r²SCAN+rVV10 run on Y3Ru2 (I4/mmm) finished: relaxation strain of the exfoliated layer = -0.6 %, repeat distance per layer in the bulk = 9.65 angstrom, closest interlayer contact distance = 3.88 angstrom
r²SCAN+rVV10 run on Pt3GeBi5 (P31m) finished: relaxation strain of the exfoliated layer = -0.5 %, repeat distance per layer in the bulk = 5.96 angstrom, closest interlayer contact distance = 3.45 angstrom
r²SCAN+rVV10 run on V2CrS6 (P2/c) finished: relaxation strain of the exfoliated layer = 0.0 %, repeat distance per layer in the bulk = 5.94 angstrom, closest interlayer contact distance = 3.55 angstrom
r²SCAN+rVV10 run on In2Te3 (R-3m) finished: relaxation strain of the exfoliated layer = -1.1 %, repeat distance per layer in the bulk = 9.82 angstrom, closest interlayer contact distance = 3.82 angstrom
r²SCAN+rVV10 run on CrCu2Te4 (P-42m) finished: relaxation strain of the exfoliated layer = 0.2 %, repeat distance per layer in the bulk = 5.83 angstrom, closest interlayer contact distance = 3.83 angstrom
r²SCAN+rVV10 run on NbRhS4 (Pmn21) finished: relaxation strain of the exfoliated layer = 0.0 %, repeat distance per layer in the bulk = 5.86 angstrom, closest interlayer contact distance = 3.47 angstrom
r²SCAN+rVV10 run on TaTiS4 (C2/m) finished: relaxation strain of the exfoliated layer = 0.0 %, repeat distance per layer in the bulk = 5.86 angstrom, closest interlayer contact distance = 3.49 angstrom
r²SCAN+rVV10 run on Sr(BF4)2 (P-3m1) finished: relaxation strain of the exfoliated layer = 2.0 %, repeat distance per layer in the bulk = 4.71 angstrom, closest interlayer contact distance = 2.90 angstrom
r²SCAN+rVV10 run on Cu2MgBa2 (R-3m) finished: relaxation strain of the exfoliated layer = 1.4 %, repeat distance per layer in the bulk = 9.54 angstrom, closest interlayer contact distance = 4.16 angstrom
r²SCAN+rVV10 run on TiHSeBr (R3m) finished: relaxation strain of the exfoliated layer = 0.0 %, repeat distance per layer in the bulk = 6.76 angstrom, closest interlayer contact distance = 3.80 angstrom
r²SCAN+rVV10 run on RhTe2 (P-3m1) finished: relaxation strain of the exfoliated layer = -4.9 %, repeat distance per layer in the bulk = 5.41 angstrom, closest interlayer contact distance = 3.49 angstrom
r²SCAN+rVV10 run on GeB2O3F2 (P31m) finished: relaxation strain of the exfoliated layer = 0.0 %, repeat distance per layer in the bulk = 4.56 angstrom, closest interlayer contact distance = 2.93 angstrom